Simulation summary

crystal, space group, system, functional, remark, result
rutile TiO2, P42/mnm, "Ir on Ti's site, net spin 1 μB at charge 0 and 0 μB at charge -1", r²SCAN, depends on the cell's size; this method missed its lab check, (0/-1) thermodynamic transition level above the valence band edge 1.23 eV; (0/-1) thermodynamic transition level below the conduction band edge 0.98 eV
HfZrO4, P21, "interstitial Li, an ordered alloy", r2SCAN with HSE06 band edges + a polaron self-interaction correction, the carriers may be the host's own; a lower state may be missing; the host's gap may be too narrow; the carriers probably lie mostly on the host's atoms, (+1/0) thermodynamic transition level above the valence band edge 4.85 eV; (+1/0) thermodynamic transition level below the conduction band edge 0.86 eV
Ir_i in a-SiOCN:H (11% H), -, "ensemble mean over amorphous models, lowest-energy site in each", r²SCAN, not checked against measurements; the glass is a bond-switching model; charge or spin leaves the guest in some cells; inside a band, (+3/+2) thermodynamic transition level above the valence band edge -0.66 eV
wurtzite ZnO, P63mc, "interstitial O, net spin 1 μB at charge +1 and 0 μB at charge 0", r²SCAN, one charge would lose its carrier to a band; this method missed its lab check, (+1/0) thermodynamic transition level above the valence band edge -0.14 eV; (+1/0) thermodynamic transition level below the conduction band edge 1.40 eV